Computed values

At the r²SCAN level, a single Ar atom inserted into amorphous Ti<sub>37</sub>Al<sub>27</sub>C<sub>36</sub> (in one cell, at the most stable site, with nearby atoms Ti 2.67, C 2.85, Al 2.89, Ti 2.89, Ti 3.12 Å away) (remark: a most stable site has a host atom moved to another place, and a lower one may have been missed; a learned potential made the glass) shows an AIM charge of Ar of -0.16 e, an approximate volume change per added Ar atom of 31.2 Å^3 and a maximum atomic displacement in the host (occurring for C) of 2.74 Å.